## the aqueous cleavage of the Si-O bond of Si(OPO(OH)2)(OSiH3)2-OSiH3 (a cluster model of SiO2) by water, 3 further explicit waters, in pure water, associative path
PBE0-D3(BJ)/SMD//B3LYP-D4 results
remark: this method missed its lab check; the change with temperature is unreliable
log10 of the pseudo-first-order Eyring rate constant per bond in s⁻¹ at 80 °C in pure water: 2.3
log10 of the pseudo-first-order Eyring rate constant per bond in s⁻¹ at 160 °C in pure water: 4.0

## aqueous cleavage of the Si-H bond of Si(BH3⁻)(SiH3)(OH)-H (a cluster model of silicon with boron) by F⁻, 3 further explicit waters, etchant at 1 mol/L, associative path
ωB97M-V/SMD//B3LYP-D4 results
remark: this method missed its lab check; continuum solvation is poor at so high a charge
Gibbs free energy of the reactant complex relative to the separated reactants at 25 °C: 25.0 kJ mol⁻¹
relative Gibbs energy of TS1 (Si-F formation, 25 °C, separated reactants taken as zero): 105.3 kJ mol⁻¹
Gibbs free energy of the intermediate (adduct) relative to the separated reactants at 25 °C: 91.3 kJ mol⁻¹
free-energy change at 25 °C on going from the separated reactants to the second transition state (in which Si–H breaks and 2 H transfers occur): 104.2 kJ mol⁻¹
G(product complex) − G(separated reactants) at 25 °C: -28.0 kJ mol⁻¹

## wurtzite Al0.67Sc0.33N with La on 16.7% of the cation sites, (0001) film at +2% biaxial strain, one quasi-random Al24Sc16La8N48 cell, uniform polarization reversal through the layered hexagonal structure
r²SCAN+rVV10 results
average displacement of the anions with respect to the cations: 0.897 angstrom
mean effective charge of an anion over its switching displacement: -3.08 e

## Bi substituting for Ba at the 180° domain wall on (100) in tetragonal BaTiO3, with a and b clamped to SrTiO3, charge +1, defect at (0, 0, 0) of the non-polar parent's cell, one defect per 65 Å² of wall
LDA on r²SCAN+rVV10 geometries results
remark: not checked against measurements; the defect partly reverses its neighbours; uncorrected for its images' field, which can attract the wall
defect–domain-wall binding energy (positive = attractive): 0.001 eV
absolute difference in defect energy between the two domains: 0.000 eV

## one adsorbed Ir atom on the bare (100) surface of MgO
transition-state theory on HSE06//r²SCAN+rVV10 with r²SCAN+rVV10's prefactor results
remark: the same calculation in r2SCAN+rVV10 missed its lab check on barriers; assumes that the spin changes freely along the path
k_hop per path along the easiest direction (T = 25 °C): 14 s⁻¹
k_hop per path along the easiest direction (T = 100 °C): 2200 s⁻¹
k_hop per path along the easiest direction (T = 250 °C): 720000 s⁻¹
k_hop per path along the easiest direction (T = 400 °C): 1.8e+07 s⁻¹

## V_O defect in amorphous Ga-Zn oxide, Ga/Zn = 1/1, 162-atom sample no. 8, Fermi level at the conduction band minimum, against ½O2
HSE06 (relaxed in HSE06) results
remark: a learned potential made the glass; not checked against measurements
formation plus migration energy for long-range diffusion, from the lowest-energy site, charge state +2: 5.02 eV

## 4H-SiC(11-20) slab with H atoms on the remaining surface sites, band of the antisymmetric deformation of SiH3 bonded to C (the higher in wavenumber of 2 such; one mode per cell) at the reacting site after the step SiH4(g) → SiH3* + H* (at two bonded surface atoms (bare Si and bare C)), 1.1 nm² cell
r²SCAN+rVV10 results
remark: the product may have lower forms
harmonic wavenumber: 996 1/cm
harmonic frequency of the deuterated isotopologue (D replacing H): 709 1/cm

## a-In–Ga–Zn–O with cation ratio In:Ga:Zn = 4:2:3, O atom (bonded to 1 In, 1 Ga and 1 Zn at 1.81 to 2.18 Å), defect-free, quenched sample 2
r2SCAN results
remark: such values missed their lab check; a learned potential made the glass
¹⁷O C_Q: 4.00 MHz
EFG asymmetry parameter η: 0.46